Calculated properties

aluminum (100) surface, bare before adsorption, with 0.8 × 10¹⁴ Br atoms/cm² adsorbed, removal of one surface atom as AlBr(g), A = 1.27 nm² per surface cell by rev-vdW-DF2//r²SCAN+rVV10 (remark: not checked against measurements; an upper bound) => minimum removal energy over the sites sampled, any ligands coming from the surface 2.03 eV
cubic diamond (carbon), V_C–Si_C, total magnetization (μB): 1 for q = +1, 2 for q = 0 by HISS (remark: this method missed its lab check) => ε(+/0) − E_v 0.07 eV, E_c − ε(+/0) 5.95 eV
single P-for-Se substitution in a freestanding 2H-WSe2 monolayer strained in plane to ε_xx = ε_yy = +2% by rev-vdW-DF2 (remark: not checked against measurements) => formation energy when neutral (from black P and solid Se) 1.34 eV
reactant complex of the gas-phase insertion ScCp2Cl + SiF2 → Sc(SiClF2)Cp2, spin-zero state by PW6B95-D3(BJ)//ωB97X-D3(BJ) (remark: not checked against measurements) => H − H(separated reactants) at 298 K -105.5 kJ mol⁻¹
elemental silicon-I, Co_i–In_Si, charge 0, spin 1, about C3v symmetry, nucleus: Si with 4 Si at 2.36 to 2.39 Å and 1 Co at 2.73 Å, 2.73 Å from the atom with the most spin, mean of 3 alike by HSE06 => net spin within the atom's Voronoi cell -0.011 electrons, l = 0 projected spin population in the atom's PAW sphere 0.001 electrons, site-projected net spin of p character (PAW sphere) -0.006 electrons, N_d↑ − N_d↓ in the atom's PAW sphere 0.002 electrons
Ru monomer at a close-packed step on Au(100) by PBEsol (remark: the same calculation in r2SCAN+rVV10 missed its lab check on metal adatoms; the adatom is metastable, as it's lower once it enters or rearranges the surface) => adsorption energy of the adatom attached to the step from the lower terrace, free-atom reference (negative = bound) -4.758 eV
monoclinic HfO2 (P21/c), C on O's site next to interstitial Li, charge +1, on the O site with 4 Hf at 2.14 to 2.25 Å by r²SCAN => O Bader charge (one atom, 2.8 Å from the defect center) -1.37 e, average Bader charge of 2 O atoms 3.0 Å from the defect center -1.33 e, Hf Bader charge (one atom, 3.4 Å from the defect center) 2.60 e, O Bader charge (one atom, 3.5 Å from the defect center) -1.35 e, Hf Bader charge (one atom, 3.5 Å from the defect center) 2.63 e, O Bader charge (one atom, 3.6 Å from the defect center) -1.34 e
Ru (P63/mmc), Mn-H pair (Mn on Ru's site and interstitial H), 96-site supercell by RPBE on rescaled r²SCAN geometries (remark: not checked against measurements; the functionals find different magnetic states) => binding energy (most stable structure identified, positive for attraction and negative for repulsion) 0.092 eV
molecular N2 interstitial defect in amorphous InZnO (In/Zn = 2/1), void-adjacent site average by HISS + transition-state theory with r²SCAN prefactors (remark: a learned potential made the glass; not checked against measurements; a lower hop is often missed; one hop doesn't show how mobile it is) => lg of the lowest-barrier N2 hop rate in s⁻¹ at 100 °C and charge 0 -4.5, lg of the lowest-barrier N2 hop rate in s⁻¹ at 250 °C and charge 0 0.3, lg of the lowest-barrier N2 hop rate in s⁻¹ at 400 °C and charge 0 3.0
thermal ALD of TiN on N/Ti-terminated TiN(100) from Ti(N(CH3)2)3Cp, then H2, then NH3, doses: 10 Pa for 2 s then 100 Pa for 10 s then 100 Pa for 10 s, with 5 s purges by a mean-field microkinetic model on r²SCAN+rVV10//rev-vdW-DF2 (worse than guessing on published processes) (remark: this model missed its lab check; the model lacks some of a nitride's states, so a lack of growth may be false; growth from the precursor alone may be false; the model has no sink for the precursor's carbon, so any that stays limits growth; no growth of TiN, with solid C favoured; that may be false, as this functional puts deposition too far uphill) => net N GPC at 300 °C 0.034 atoms/nm², net Ti GPC at 300 °C 0.034 atoms/nm²
the reaction CH3NH2* → CH3NH* + H* on Al-terminated Ni2Al3(10-11) by harmonic transition-state theory on optB88-vdW//rev-vdW-DF2 (remark: the same calculation in rev-vdW-DF2 missed its lab check on barriers) => log10(k_1/s⁻¹), forward step, T = 200 °C 6.8, log10(k_1/s⁻¹), forward step, T = 300 °C 7.9, log10(k_1/s⁻¹), forward step, T = 400 °C 8.6, base-10 logarithm of the per-site reverse rate constant in s⁻¹ at 300 °C and unit coverages -1.3, log10 γ at 300 °C, γ = reaction probability per gas-surface collision 0.0
amorphous In-Ga-Zn oxide (In:Ga:Zn = 2:1:2), O atom (bonded to 3 In and 1 Zn at 2.07 to 2.22 Å), defect-free, quenched sample 7 by HSE06 on r²SCAN geometries (remark: such values missed their lab check; a learned potential made the glass) => NQCC C_Q for ¹⁷O -2.00 MHz
SiH3 adsorbed on Mo(321) precovered with 5.4 Si per nm², 1.11 nm² cell by rev-vdW-DF2 (remark: this method missed its lab check on clean surfaces; an adsorbed state may be short-lived) => ΔE_f [SiH4(g)/H2(g) reference] -1.90 eV, adsorption energy difference from the bare surface (positive if weaker) 0.54 eV
Pb2ZrTiO6 (lead zirconate titanate 50/50) (R3m), point defect Co_i, Δμ_i = 0 for all elements, relative to the elemental phases by rev-vdW-DF2 with HSE06 band edges (remark: a lower state may be missing; not checked against measurements) => defect formation energy E^f for a mid-gap Fermi level 1.52 eV, most stable charge state with the Fermi level at midgap 2 e
Hf in place of Ti at the head-to-tail 90° domain wall on (101) in tetragonal PbTiO3, charge 0, defect at (0.5, 0.5, 0.5) of the non-polar parent's cell, one defect per 89 Å² of wall by r²SCAN+rVV10 (remark: not checked against measurements; a lower bound) => overall barrier to wall passage through the defect, lower-barrier direction 0.171 eV, highest overall energy barrier for domain-wall motion past the defect in the harder direction 0.171 eV, activation energy for motion of an equal area of pristine domain wall 0.043 eV
O vacancy filled by one H in amorphous In-W-Zn oxide, In:W:Zn atomic ratio 3:1:2, charge -1, H coordinated by Zn at 1.81 Å and In at 1.83 Å, nearest-neighbour O of H at 2.78 Å by r²SCAN (remark: a learned potential made the glass; this method's wavenumbers just missed their lab check) => harmonic ν_max of H 1485 cm-1, net Bader charge of H -0.41 e